Computed values

SrRhAs in No. 194, neutral arsenic self-interstitial (Asᵢ), periodic cell with 24 atoms by HSE -> density of states within about 0.4 eV of the Fermi level 0.462 states/eV per atom
Mg₃Pd₂Ag₃ in No. 189, neutral silver vacancy (VAg), periodic cell with 24 atoms by GGA-PBEsol -> density of states within about 0.4 eV of the Fermi level 0.319 states/eV per atom
Ti3ZnC in R-3m by HISS -> density of states within about 0.4 eV of the Fermi level 0.407 states/eV per atom
Ti₂RuZn in No. 123, neutral zinc vacancy (VZn), periodic cell with 32 atoms by HSE -> density of states within about 0.4 eV of the Fermi level 0.412 states/eV per atom